{"compound": "Si(111), with one H on each top Si atom", "system": "etch step (*Si)GeH(OH)2 → *SiH + Ge(OH)2(g) (Ge(OH)2 leaving), 1.15 nm² cell", "method": "transition-state theory on ωB97M-V//r2SCAN+rVV10 with a CCSD(T) cluster correction", "remark": "r2SCAN+rVV10 missed its lab check on barriers", "log10 of the barrier-crossing rate constant in s⁻¹ at 25 °C": -18.3, "log10 of the barrier-crossing rate constant in s⁻¹ at 250 °C": -4.9, "log10 of the barrier-crossing rate constant in s⁻¹ at 600 °C": 2.2}
{"compound": "α-cristobalite SiO2(101) with 4.9 single silanols per nm²", "system": "reaction O-MoCl4* + AlHMe2 → O-MoHCl3* + AlMe2Cl (ligand swap with a co-reactant; following O-H* + MoCl5 → O-MoCl4* + HCl; the grafted Mo is bonded to one O of the surface), 1.63 nm² cell", "method": "transition-state theory on rev-vdW-DF2//r2SCAN+rVV10", "remark": "not checked against measurements; a lower path may exist; the products lie above the transition state", "log10(k/s⁻¹) from the adsorbed state at 100 °C": 10.9, "log10(k/s⁻¹) from the adsorbed state at 200 °C": 11.3, "log10(k/s⁻¹) from the adsorbed state at 300 °C": 11.5, "log10(k/s⁻¹) from the adsorbed state at 400 °C": 11.6}